DFT results

SnB2O3F2 (space group P31m) by r2SCAN+rVV10 (remark: without LO-TO splitting) => top optical phonon 1021 cm⁻¹
Al2SnTe (space group I-42d) by PET-MAD-S 1.6 (machine-learned potential) => elastic constant C44 34.47 GPa, Poisson's ratio (Hill average) 0.235, longitudinal speed of sound in a polycrystal 4.278 km/s, transverse speed of sound in a polycrystal 2.517 km/s, elastic Debye temperature 266.7 K
CaYIr2Ga (space group Imm2) by r²SCAN => lowest optical phonon at the zone centre (negative if imaginary) 89.07 cm⁻¹
MnGa2In6 (space group P-62m) by HSE => lowest optical phonon at the zone centre (negative if imaginary) 36.33 cm⁻¹
HfTaNb2N4 (space group P4mm) by HSE (remark: doubtful: it includes the strain energy of another functional's geometry) => energy of formation -1.20 eV per atom
CuAsS2 (space group Pnma) by HISS => calculated smallest direct gap 1.503 eV
BaSrZnWO6 (space group F-43m) by DFT-LDA => energy of formation -2.96 eV per atom
Ta4CoSi (space group I422), -0.8% uniaxial strain along [110] by HSE (remark: without LO-TO splitting) => top optical phonon 443 cm⁻¹
Pd3Ag3Sn2 (space group P-6m2) by GGA-PBEsol => elastic constant C33 216.2 GPa, elastic constant C44 34.56 GPa, Poisson's ratio (Hill average) 0.380, longitudinal speed of sound in a polycrystal 4.132 km/s, transverse speed of sound in a polycrystal 1.818 km/s, elastic Debye temperature 238.8 K
LaAuO2 (space group R-3m), +1.5% (0001) biaxial strain by HSE => volume 19.7 Å³ per atom
MgZn5SSe5 (space group Cm) by GW (G0W0 from r2SCAN) => calculated band gap 2.34 eV
Hf2InN (space group P63/mmc), +3% biaxial strain in the (11-20) plane by MS-B86bl => volume 17.3 Å³ per atom
NiZn2Al6 (space group P-62m) by HSE => volume 15.3 Å³ per atom
hcp Ir (space group P63/mmc) by vdW-DF-cx (remark: without LO-TO splitting) => top optical phonon 202 cm⁻¹
MgZnSe2 (space group P-4m2), at 1 GPa by WC => volume 23.8 Å³ per atom
wurtzite BeO (space group P63mc), -1% biaxial strain in the (10-10) plane by GGA-PBEsol => calculated smallest direct gap 7.596 eV [experimental value: unstrained BeO (P63mc): band gap = 10.59 eV (ground-state structure, not zinc-blende)]